DFT results

| Formula | Symmetry | Theory | Density of states within about 0.2 eV of the Fermi energy [states/eV per atom] | Fermi velocity averaged over the Fermi surface [10⁵ m/s] |
|---|---|---|---|---|
| CuS | F-43m | WC | 0.787 | 5.091 |